P-doped silica glass (PSG, atomic P/Si = 1/8, Si32P4O74 supercell), reaction Si-O + HF → Si-F + H-O of one molecule with one Si-O bond, at one 1.62 Å bond picked as typical, with the attacked Si bonded to 4 O, and the leaving O to 2 Si at an angle of 148° to the bond | transition-state theory on r2SCAN+rVV10 (remark: not checked against measurements; the glass is a bond-switching model; may be several orders of magnitude too high; no tunnelling or back reaction) | log10(k/s⁻¹) at 25 °C, with the molecule already next to the bond -10.4 | log10(r/s⁻¹) for the per-bond rate r at 25 °C and an equilibrium gas pressure of 1 bar -12.6
reaction of adsorbed Al(CH3CH(CH2)CH3)3 with adsorbed ScCl3 to give adsorbed Al(CH3CH(CH2)CH3)3Cl and ScCl2 on the Al/Sc-terminated (111) surface of Al3Sc | r2SCAN+rVV10//rev-vdW-DF2 (remark: this method puts whole depositions too far uphill) | reaction energy with each species adsorbed separately 1.12 eV
gas-phase dissociative ionization e⁻ + La(vinyl)Cl2 → La(vinyl)Cl⁺ + Cl + 2 e⁻ | PBE0-D3(BJ)//ωB97X-D3(BJ) (remark: not checked against measurements) | E_th (thermochemical, 0 K) 10.66 eV
CF2CCHCCF adsorbed on the Al-terminated θ-CuAl2(001) surface | optB88-vdW//rev-vdW-DF2 (remark: the same calculation in rev-vdW-DF2 missed its lab check on binding energies) | Gibbs adsorption energy within the harmonic approximation at 200 °C and 10 Pa -3.14 eV | Gibbs adsorption energy within the harmonic approximation at 300 °C and 10 Pa -2.81 eV | Gibbs adsorption energy within the harmonic approximation at 400 °C and 10 Pa -2.49 eV
sigma-5 (310)[001] symmetric tilt grain boundary in fcc Rh with Mo impurity, substituting on the most open Rh site, one solute atom per 0.91 nm² | r²SCAN (remark: this method missed its lab check) | energy of the segregated solute minus that of the solute on a substitutional site in bulk Rh 0.33 eV
C substituting for Si at the coincidence interface of Si-terminated CoSi2(111) with Ta-terminated WC-type TaN(0001), one solute atom per 0.86 nm², matched at 7:12 surface cells, rotated by 10.9°, TaN strained by -2.2% and -2.2% | RPBE (remark: not checked against measurements; an idealized interface, with no sites tried inside the TaN; the solute relaxes over 1 Å off that site) | segregation energy at the most stable site, relative to a substitutional site in bulk CoSi2 (negative = favorable segregation) -2.20 eV
Hf0.5Zr0.5O2 in the tetragonal P42/nmc phase with 18.8% cerium substitution on the cation sublattice, stress-free, one quasi-random Hf13Zr13Ce6O64 cell | HSE06 (remark: not checked against measurements; the tetragonal cell is distorted, and is tetragonal only on average) | orientationally averaged ε_∞ 4.79
β-silicon nitride, P-C pair (P_Si–C_Si), charge +1, Cs symmetry, local vibrational mode: the 3rd highest of 5 | PBEsol at r2SCAN's lattice | harmonic frequency 1210 cm^-1
Mo(110) (clean surface), C atom (bonded to H and 2 C, and to Mo of the surface; C-C 1.43 to 1.45 Å, C-surface Mo 2.20 Å; one of 2 alike) of intact adsorbed pyridine, coverage 0.89 per nm² | PBEsol ΔSCF on r2SCAN+rVV10 geometries (remark: its lab check passed, but had no case like this) | C 1s core-electron binding energy (CEBE) from E_F on a scale anchored to one measured line 284.09 eV
amorphous oxide of In and Zn in the atomic ratio 1:1, Zn atom (bonded to 4 O at 1.95 to 2.00 Å), defect-free, quenched sample 3 | LAK on r2SCAN geometries (remark: such values missed their lab check; a learned potential made the glass) | ⁶⁷Zn quadrupolar coupling constant C_Q 10.0 MHz
V_O defect in amorphous Ga-Zn oxide, Ga/Zn = 1/1, 162-atom sample no. 8 | HSE06 (remark: a learned potential made the glass; not checked against measurements; the RPA puts such levels lower in energy) | energy separation E_C − E_T for the +2/0 transition between the lowest-energy sites of the two charge states -0.15 eV
pair of neutral Tc and Ir atoms in vacuum, lowest electronic state found, spin-unrestricted | scalar-relativistic r2SCAN | expectation value of the total spin-squared operator S² at r = 0.8 Å 6.10 | expectation value of the total spin-squared operator S² at r = 0.9 Å 6.04 | expectation value of the total spin-squared operator S² at r = 1 Å 6.03 | expectation value of the total spin-squared operator S² at r = 1.1 Å 6.01 | expectation value of the total spin-squared operator S² at r = 1.2 Å 2.00 | expectation value of the total spin-squared operator S² at r = 1.3 Å 2.00
4H-silicon carbide, Si vacancy, in its lowest form at each charge | HSE06 (remark: the spin is unsure; not checked against measurements) | acceptor level (−/0) above E_v 1.28 eV | pressure dependence of the (0/-1) level above E_V, d(E_T − E_V)/dP -7 meV/GPa | ∂(E_CBM − ε(0/-1))/∂P 10 meV/GPa
PtSi [Pnma], free-standing 0.76 nm diameter [001] nanowire, 18 atoms per repeat, as Pt9Si9 | RPBE on rescaled r2SCAN geometries (remark: this method missed its lab check on elements' work functions; partly reconstructed from the ideal cut; counted from a Fermi level inside its gap) | work function Φ 4.56 eV
adsorbed tungsten cluster of 4 atoms on clean TaC(100), unreacted with the surface | GGA-PBEsol (remark: the same calculation in r2SCAN+rVV10 missed its lab check) | energy of the heaped or upright form less the flat-lying form 2.96 eV
IGZO (InGaZnO4) [P2/m], Ag interstitial, with its cations ordered, in the lowest form on its migration path | r²SCAN (remark: a rival form or path lies close; energies and stresses disagree on it; not checked against measurements) | relaxation volume of the defect with charge +1, electron chemical potential at the VBM 22.9 Å3 | relaxation volume in charge state +1 with the Fermi level at the conduction band minimum 26.1 Å3
hydrogen interstitial defect in amorphous In-Ga-Zn oxide of metal composition In:Ga:Zn = 1:4:1, 174-atom sample no. 7 | HSE06 + transition-state theory with r2SCAN prefactors (remark: a learned potential made the glass; the activation energy is too high, to judge by measurements) | Arrhenius activation energy of the defect diffusivity (q = +1, 100–400 °C) 1.22 eV | log10 D_0 (cm²/s), q = +1, 100–400 °C -2.2
monoclinic ZrO2 [P21/c], Ti on Zr's site, charge +2, spin 1, about C1 symmetry, nucleus: Ti with 7 O at 1.89 to 2.17 Å, part of the defect, 2.11 Å from the atom with the most spin | DD-PBE0 on HSE06 geometries (remark: transition-metal guests' couplings missed their lab check; a lower, rearranged state exists; the orbital term is left out, and may be large) | dipolar hyperfine constant T for ⁴⁷Ti (A∥ = a_iso + 2T) -0.09 MHz
slab model of the monoclinic HfO2 (-111) surface (P21/c, free-standing, 6 cation layers), bare, doped with 1 La for Hf and 1 interstitial H per 44 Å² cell, dopants in the middle layers | r2SCAN+rVV10 (remark: not checked against measurements; the k-mesh can miss a band edge) | ionization energy of the surface with the higher vacuum level 6.81 eV | ionisation energy on the lower-vacuum-level side 6.18 eV | electron affinity χ on the side with the higher vacuum level 3.22 eV | electron affinity relative to the lower of the film's two vacuum levels 2.59 eV | calculated band-gap energy (counting any surface states) 3.59 eV
pair of neutral Os and Bi atoms in vacuum, lowest electronic state found, relative to the separate atoms | scalar-relativistic PBE0 (remark: not checked against measurements) | interaction energy ΔE_int at 1 Å 376.1 eV | interaction energy ΔE_int at 1.1 Å 241.6 eV
OSG (SiCOH) with two methyl groups per three Si atoms (modeled as Si27C18O45H54), one CO molecule | r2SCAN+rVV10 (remark: not checked against measurements; the glass is a bond-switching model) | E_sol (most stable site, vs. free gas, < 0 if bound, median of 5 cells) -0.27 eV | ZPE-corrected solution energy at the most stable site (relative to the free gas, negative if bound, median of 5 cells) -0.24 eV
tantalum nitride (TaN) [P-6m2], randomly distributed substitutional H on N sites, 11.8 per 100 lattice sites, or 24% of the N sites | GGA-PBEsol (remark: many defects may have changed form on relaxing; not fully relaxed) | g(E_F), electronic density of states per atom at the Fermi level 0.28 states/(eV atom)
amorphous 1:1:2 indium-gallium-zinc oxide, 11 O atoms (those within 4 Å of the defect) at an O vacancy (charge +2; the missing O was bonded to 1 In, 1 Ga and 2 Zn; nearest metals Zn at 1.7 Å, In at 2.3 Å, Ga at 2.5 Å, Zn at 3.1 Å and Zn at 3.3 Å) | r²SCAN (remark: not checked against measurements; a learned potential made the glass; includes a lasting rearrangement of the glass; without the cell's charged background, about 0.2 eV higher per unit of positive charge) | mean O 1s binding energy shift in the initial-state approximation, relative to the same atoms without the defect 0.32 eV
amorphous oxide of Ga and Zn in the atomic ratio 1:2, O atom (bonded to 1 Ga and 2 Zn; 3.10 Å from the defect) at an O vacancy holding one H (charge +1; as H on metal; the missing O was bonded to 2 Ga and 1 Zn; nearest metals Ga at 1.8 Å, Zn at 1.9 Å, Zn at 2.5 Å, Ga at 3.2 Å and Zn at 3.6 Å) | r²SCAN (remark: such values missed their lab check; a learned potential made the glass; includes a lasting rearrangement of the glass) | ¹⁷O quadrupole coupling C_Q (eQV_zz/h) 5.58 MHz | η (EFG) 0.69